DFT results

When NiIr3Ge4 in Pm is calculated with r2SCAN, the minimum Grüneisen parameter of zone-center modes above 50 cm⁻¹ is 1.40, the mode Grüneisen parameter of the highest-frequency zone-center phonon is 1.47, the slope of wavenumber versus pressure for the highest mode at the Brillouin zone centre is 2.32 cm⁻¹ per GPa, the highest Γ-point phonon frequency without LO–TO splitting is 275 cm⁻¹, the pressure coefficient of the highest-frequency Raman mode is 2.32 cm⁻¹ per GPa and the bulk modulus K under hydrostatic loading is 174 GPa. When La2Ge2Te in R-3m is calculated with r²SCAN+rVV10, the minimum Grüneisen parameter of zone-center modes above 50 cm⁻¹ is 0.19, the mode Grüneisen parameter of the highest-frequency zone-center phonon is 1.54, the pressure coefficient of the highest-frequency Raman mode is 8.05 cm⁻¹ per GPa, the slope of wavenumber versus pressure for the highest mode at the Brillouin zone centre is 4.01 cm⁻¹ per GPa, the highest Γ-point phonon frequency without LO–TO splitting is 165 cm⁻¹ and the bulk modulus K under hydrostatic loading is 63 GPa. When Ca4Tm9H4O8F15 in P6_3mc is calculated with r2SCAN, the minimum Grüneisen parameter of zone-center modes above 50 cm⁻¹ is -0.02, the mode Grüneisen parameter of the highest-frequency zone-center phonon is 1.59, the slope of wavenumber versus pressure for the highest mode at the Brillouin zone centre is 18.18 cm⁻¹ per GPa, the highest Γ-point phonon frequency without LO–TO splitting is 1432 cm⁻¹, the pressure shift rate dν/dP of the highest-wavenumber Raman band is 18.35 cm⁻¹ per GPa and the bulk modulus K under hydrostatic loading is 125 GPa. When Ba3Y4O9 in P6_322 is calculated with r2SCAN, the minimum Grüneisen parameter of zone-center modes above 50 cm⁻¹ is 0.07, the mode Grüneisen parameter of the highest-frequency zone-center phonon is 1.39, the slope of wavenumber versus pressure for the highest mode at the Brillouin zone centre is 8.57 cm⁻¹ per GPa, the highest Γ-point phonon frequency without LO–TO splitting is 673 cm⁻¹, the pressure shift rate dν/dP of the highest-wavenumber Raman band is 6.79 cm⁻¹ per GPa and the bulk modulus K under hydrostatic loading is 109 GPa.